monoclinic HfO2 (space group P21/c), S on O's site next to a vacancy of O, on the O site with 3 Hf neighbours at a mean 2.08 Å and the O site with 3 Hf neighbours at a mean 2.08 Å, net spin 1 μB at charge -1 and 0 μB at charge -2 by DD-r²SCAN (remark: it has rearranged away from the named sites; one charge is never the lowest (negative U); such values missed their lab check) => vertical defect-to-conduction-band transition energy, initial charge -2 1.45 eV
monoclinic ZrO2 (space group P21/c), Sn on Zr's site, net spin 0 μB at charge 0 and 1 μB at charge -1 by HSE06 (remark: one charge is never the lowest (negative U); such energies were too low in their lab check) => vertical defect-to-conduction-band transition energy, initial charge -1 1.95 eV
β-Ga2O3 (space group C2/m), Ti on Ga's site next to a vacancy of O, on the Ga site with 6 O neighbours at a mean 2.00 Å and the O site with 3 Ga neighbours at a mean 1.87 Å, net spin 1 μB at charge +2 and 0 μB at charge +1, in a metastable form at charge +2 by r²SCAN (remark: one charge is never the lowest (negative U); the pair isn't bound at some charges; the host also self-traps holes; such energies were too low in their lab check) => vertical photoionization energy for hole emission from charge state +2 2.08 eV